Computed values

GGA-PBEsol gives IrNiGe (P6_3/mmc, hexagonal) a density ρ of 14.05 g/cc, an average nearest-neighbor distance of 2.449 Å, a lattice parameter a of 4.029 Å, a cell length c of 5.441 Å and an average of the 14 shortest interatomic distances from the Ir site of 2.698 Å.